Simulation summary

r2SCAN run on M-GdNbO₄ finished: largest spin moment on one atom = 6.934 μB
LDA run on CePtBi(110) surface (space group F4̄3m), 9.6 Å slab finished: density of states within about 0.2 eV of the Fermi level = 3.257 states/eV per atom, spin polarisation near the Fermi level = 80.62 %, largest spin moment on one atom = 0.799 μB
LDA run on Ga₂AsSb(110) surface (space group Pmn2₁), 8.1 Å slab finished: calculated smallest direct gap = 0.702 eV [experiment: bulk GaAs0.5Sb0.5 (alloy, F-43m): band gap = 0.81 eV]
BLYP run on Y₂HfPt₃Si₄ (space group P4̄m2), point defect Au_{Pt} (8-fold site), site fraction 1/9 finished: density of states within about 0.4 eV of the Fermi level = 0.349 states/eV per atom
vdW-DF run on TiNbCo₄Al₂ (space group P4̄m2) finished: density of states within about 0.4 eV of the Fermi level = 0.866 states/eV per atom
HSE06 run on MgCd₂ZnSe₄ (space group Pm), point defect Hᵢ×, 32-atom simulation cell finished: calculated widest gap near the Fermi level = 1.091 eV, calculated gap between filled and empty levels = 0.616 eV, net spin moment of the cell = 1 μB, largest spin moment on one atom = 0.155 μB
BEEF-vdW run on Nb₄Ga₂BC (space group P3̄1m) finished: energy of formation = -0.54 eV per atom
MS1 run on La₃GaSi(010) surface (space group P2₁/m), 4.9 Å slab finished: calculated band gap = 0.00 eV
r2SCAN+rVV10 run on HfTi2Ni2Si3 (space group Pm), neutral Hf-on-Ni antisite (3-fold site), 32-atom cell finished: density of states within about 0.4 eV of the Fermi level = 0.672 states/eV per atom
SevenNet-l3i5 (machine-learned potential) run on Si4GeSn3 (space group P3m1), neutral Ge-on-Si antisite (site 3 of 4), 32-atom cell, from the pure elements finished: defect formation energy = -0.18 eV
PBEsol run on IrNi₂AgO₆ (space group R3), point defect F_{O} (4-fold site), site fraction 1/24 (remark: doubtful) finished: density of states within about 0.4 eV of the Fermi level = 0.691 states/eV per atom, spin polarisation near the Fermi level = -12.12 %, net spin moment of the cell = 4.1 μB, largest spin moment on one atom = 1.165 μB
r2SCAN run on double perovskite Ba₂YOsO₆ (remark: not the ground state) finished: volume = 14.7 Å³ per atom